r2SCAN+rVV10 gives the band of the antisymmetric N-C stretch of CH3 bonded to N (mixed with the rock of CH3 bonded to N; the higher in wavenumber of 2 such; one mode per cell) at the reacting site after the step O-H* + HfCp(NMe2)3 → O-Hf(C5H5)(NMe2)2* + HNMe2 on α-cristobalite SiO2(101) with 4.9 single silanols per nm² (1.6 nm² cell) (remark: the product may have lower forms) an average interatomic distance in the bonds that stretch of 1.450 Å, a Cartesian interatomic force constant along the bond of 20.2 eV/Å² and a relative weight of the specified vibration in the band of 50 %.

LAK on r2SCAN geometries gives an In atom (bonded to 6 O; 2.76 Å from the defect) at interstitial H (charge +1; as a hydroxyl; nearest metals Zn at 2.4 Å, Zn at 2.6 Å, In at 2.7 Å, In at 2.7 Å and In at 2.8 Å) in amorphous In-Ga-Zn oxide (In:Ga:Zn = 2:2:1) (remark: such values missed their lab check, which had only other elements; a learned potential made the glass; the sign means little, as η is near 1) a ¹¹⁵In quadrupole coupling C_Q (eQV_zz/h) of 98 MHz.